Compound, Case, Method, Remark, Result
surface decomposition of SiFCH3* to SiCH3* + F* on the Si termination of tetragonal-phase WSi2(112), -, harmonic transition-state theory on optB88-vdW//rev-vdW-DF2, the same calculation in rev-vdW-DF2 missed its lab check on barriers; the surface itself rearranges, log10 of the forward rate constant in s⁻¹ (200 °C) 5.1; log10 of the forward rate constant in s⁻¹ (300 °C) 6.4; log10 of the forward rate constant in s⁻¹ (400 °C) 7.3
reaction Ru(C2H5)Cp(CO)2* → Ru(CH3CH)Cp(CO)2* + H* on Ru(0001), -, harmonic transition-state theory on r2SCAN+rVV10//rev-vdW-DF2, the same calculation in rev-vdW-DF2 missed its lab check on barriers, "log10 of the forward rate constant in s⁻¹ (200 °C) 11.9; log10 of the forward rate constant in s⁻¹ (300 °C) 12.1; log10 of the forward rate constant in s⁻¹ (400 °C) 12.3; log10 of the backward rate constant in s⁻¹ (300 °C, per site at unit coverages) 3.8; log10 of the reaction probability per collision from the gas (300 °C) 0.0"
RhCl(PF3)2* + Zn(C2H5)* → Rh(PF3)2* + Zn(C2H5)Cl* on Rh(111), -, harmonic transition-state theory on rev-vdW-DF2, "this method missed its lab check on barriers; only an estimate, as no saddle converged; a reactant or product has no intact minimum", "log10 of the forward rate constant in s⁻¹ (200 °C, per site at unit coverages) 6.9; log10 of the forward rate constant in s⁻¹ (300 °C, per site at unit coverages) 8.0; log10 of the forward rate constant in s⁻¹ (400 °C, per site at unit coverages) 8.7"
the reaction Mo((CH3)3CN)2* → Mo(CH3C(CH2)(CH3)N)((CH3)3CN)* + H* on Si-terminated tetragonal MoSi2(112), -, harmonic transition-state theory on r2SCAN+rVV10//rev-vdW-DF2, the same calculation in rev-vdW-DF2 missed its lab check on barriers, "log10 of the forward rate constant in s⁻¹ (200 °C) -5.7; log10 of the forward rate constant in s⁻¹ (300 °C) -2.4; log10 of the forward rate constant in s⁻¹ (400 °C) -0.1; log10 of the backward rate constant in s⁻¹ (300 °C, per site at unit coverages) -7.2"
transfer of the cyclopentadienyl ring from adsorbed CpAl(CH3CH(CH2)CH3)2 to the Al/Sc-terminated Al3Sc(111) surface to leave adsorbed Al(CH3CH(CH2)CH3)2, -, harmonic transition-state theory on optB88-vdW//rev-vdW-DF2, the same calculation in rev-vdW-DF2 missed its lab check on barriers, "log10 of the forward rate constant in s⁻¹ (200 °C) 12.3; log10 of the forward rate constant in s⁻¹ (300 °C) 12.4; log10 of the forward rate constant in s⁻¹ (400 °C) 12.5; log10 of the backward rate constant in s⁻¹ (300 °C, per site at unit coverages) 2.1; log10 of the reaction probability per collision from the gas (300 °C) 0.0"
SiF2CH3_ads → CH3_ads + SiF2_ads step on the Ru/Si-terminated surface of CsCl-type RuSi(110), -, harmonic transition-state theory on r2SCAN+rVV10//rev-vdW-DF2, the same calculation in rev-vdW-DF2 missed its lab check on barriers, "log10 of the forward rate constant in s⁻¹ (200 °C) 1.0; log10 of the forward rate constant in s⁻¹ (300 °C) 3.0; log10 of the forward rate constant in s⁻¹ (400 °C) 4.4; log10 of the backward rate constant in s⁻¹ (300 °C, per site at unit coverages) 8.1"
reaction Ni(acac)* + O* → Ni(CH3C(O)CHC(CH2)O)* + OH* on Ni(111), acac: acetylacetonate, harmonic transition-state theory on rev-vdW-DF2, "this method missed its lab check on barriers; the barrier may be too low, as DFT didn't follow the whole path", "log10 of the forward rate constant in s⁻¹ (200 °C, per site at unit coverages) 4.2; log10 of the forward rate constant in s⁻¹ (300 °C, per site at unit coverages) 5.5; log10 of the forward rate constant in s⁻¹ (400 °C, per site at unit coverages) 6.4; log10 of the backward rate constant in s⁻¹ (300 °C, per site at unit coverages) 5.5"
elementary step MoO(OH)Cl2* + * → MoO2Cl2* + H* on Mo(110), -, harmonic transition-state theory on optB88-vdW//rev-vdW-DF2, the same calculation in rev-vdW-DF2 missed its lab check on barriers, "log10 of the forward rate constant in s⁻¹ (200 °C) 8.6; log10 of the forward rate constant in s⁻¹ (300 °C) 9.4; log10 of the forward rate constant in s⁻¹ (400 °C) 10.0; log10 of the backward rate constant in s⁻¹ (300 °C, per site at unit coverages) -0.3"
reaction cod* → cyclo[CCH2CH2CHCHCH2CH2CH]* + H* on Ir(111), "cod: 1,5-cyclooctadiene", harmonic transition-state theory on r2SCAN+rVV10//rev-vdW-DF2, the same calculation in rev-vdW-DF2 missed its lab check on barriers, "log10 of the forward rate constant in s⁻¹ (200 °C) 13.0; log10 of the forward rate constant in s⁻¹ (300 °C) 12.9; log10 of the forward rate constant in s⁻¹ (400 °C) 12.9; log10 of the backward rate constant in s⁻¹ (300 °C, per site at unit coverages) 7.9; log10 of the reaction probability per collision from the gas (300 °C) 0.0"
scission of BBB* into B2* and B* on the (100) face of the δ phase of Ni2Si terminated by Ni (axes b < a < c), -, harmonic transition-state theory on r2SCAN+rVV10//rev-vdW-DF2, the same calculation in rev-vdW-DF2 missed its lab check on barriers; the saddle has no imaginary mode on a rigid slab; the surface itself rearranges, "log10 of the forward rate constant in s⁻¹ (200 °C) 6.1; log10 of the forward rate constant in s⁻¹ (300 °C) 7.3; log10 of the forward rate constant in s⁻¹ (400 °C) 8.1; log10 of the backward rate constant in s⁻¹ (300 °C, per site at unit coverages) 11.0"
formation of Al(N(CH3)2)* and Cl* from Al(N(CH3)2)Cl* on the Al-terminated (100) facet of RuAl, -, harmonic transition-state theory on r2SCAN+rVV10//rev-vdW-DF2, the same calculation in rev-vdW-DF2 missed its lab check on barriers, "log10 of the forward rate constant in s⁻¹ (200 °C) 5.2; log10 of the forward rate constant in s⁻¹ (300 °C) 6.5; log10 of the forward rate constant in s⁻¹ (400 °C) 7.4; log10 of the backward rate constant in s⁻¹ (300 °C, per site at unit coverages) 10.2"
"cleavage of bromine from surface-bound AlH(CH3)Br, with AlH(CH3) and Br both staying adsorbed, on Al3Ta(110) terminated by aluminum", -, harmonic transition-state theory on optB88-vdW//rev-vdW-DF2, the same calculation in rev-vdW-DF2 missed its lab check on barriers; no saddle was found on the path, "log10 of the forward rate constant in s⁻¹ (200 °C) 9.3; log10 of the forward rate constant in s⁻¹ (300 °C) 10.2; log10 of the forward rate constant in s⁻¹ (400 °C) 10.8; log10 of the backward rate constant in s⁻¹ (300 °C, per site at unit coverages) 13.1; log10 of the reaction probability per collision from the gas (300 °C) 0.0"
reaction cyclo[CH2CH2CH2CH2CH]* → cyclo[CH2CH2CH2CHCH]* + H* on Si-terminated C49-TiSi2(021) (axes a < c < b), -, harmonic transition-state theory on RPBE//rev-vdW-DF2, "the barrier may be too low, as DFT didn't follow the whole path", "log10 of the forward rate constant in s⁻¹ (200 °C) -3.5; log10 of the forward rate constant in s⁻¹ (300 °C) -0.8; log10 of the forward rate constant in s⁻¹ (400 °C) 1.2; log10 of the backward rate constant in s⁻¹ (300 °C, per site at unit coverages) 1.4"
AlClI3* ⟶ AlClI2* + I* at the Al-terminated (110) facet of γ-phase TiAl, -, harmonic transition-state theory on rev-vdW-DF2, "this method missed its lab check on barriers; a bond is so stretched that an adsorbate may be little more than its pieces; only an estimate, as no saddle converged", log10 of the forward rate constant in s⁻¹ (200 °C) 12.1; log10 of the forward rate constant in s⁻¹ (300 °C) 12.2; log10 of the forward rate constant in s⁻¹ (400 °C) 12.2
reaction Co(iPr-amd)2* + O* → Co(CH3CH(CH2)NC(CH3)NCH(CH3)CH3)(iPr-amd)* + OH* on Co(0001), "iPr-amd: N,N'-diisopropylacetamidinate", harmonic transition-state theory on optB88-vdW//rev-vdW-DF2, "the same calculation in rev-vdW-DF2 missed its lab check on barriers; the barrier may be far too high, as the path may not begin at the reactant's lowest pose", "log10 of the forward rate constant in s⁻¹ (200 °C, per site at unit coverages) -8.2; log10 of the forward rate constant in s⁻¹ (300 °C, per site at unit coverages) -4.8; log10 of the forward rate constant in s⁻¹ (400 °C, per site at unit coverages) -2.5; log10 of the backward rate constant in s⁻¹ (300 °C, per site at unit coverages) -4.3"
Al(CH3)3* + WF6* → Al(CH3)3F* + WF5* on W(110), -, harmonic transition-state theory on rev-vdW-DF2, "this method missed its lab check on barriers; an adsorbed state has a lower form, perhaps behind a barrier; no saddle, as the path falls straight to the products; further bonds break past the saddle", "log10 of the forward rate constant in s⁻¹ (200 °C, per site at unit coverages) 13.0; log10 of the forward rate constant in s⁻¹ (300 °C, per site at unit coverages) 13.1; log10 of the forward rate constant in s⁻¹ (400 °C, per site at unit coverages) 13.1"
"elementary step SiIN(C(CH3)(NCH3))(CH3)* → SiI* + Me-amd* over Si-terminated RhSi(011) (structure type MnP, b < a < c setting)", "Me-amd: N,N'-dimethylacetamidinate", harmonic transition-state theory on rev-vdW-DF2, this method missed its lab check on barriers, log10 of the forward rate constant in s⁻¹ (200 °C) 6.6; log10 of the forward rate constant in s⁻¹ (300 °C) 7.7; log10 of the forward rate constant in s⁻¹ (400 °C) 8.5
"cleavage of chlorine from surface-bound SiClI, with SiI and Cl both staying adsorbed, on NiSi2(111) terminated by silicon", -, harmonic transition-state theory on RPBE//rev-vdW-DF2, -, "log10 of the forward rate constant in s⁻¹ (200 °C) 10.4; log10 of the forward rate constant in s⁻¹ (300 °C) 10.7; log10 of the forward rate constant in s⁻¹ (400 °C) 11.0; log10 of the backward rate constant in s⁻¹ (300 °C, per site at unit coverages) 8.1"
Mo(NH3)F3* → Mo(NH2)(HF)F2* on the Mo/N-terminated β-Mo2N(001) surface, -, harmonic transition-state theory on r2SCAN+rVV10//rev-vdW-DF2, the same calculation in rev-vdW-DF2 missed its lab check on barriers, log10 of the forward rate constant in s⁻¹ (200 °C) 0.6; log10 of the forward rate constant in s⁻¹ (300 °C) 2.6; log10 of the forward rate constant in s⁻¹ (400 °C) 3.9; log10 of the backward rate constant in s⁻¹ (300 °C) 11.6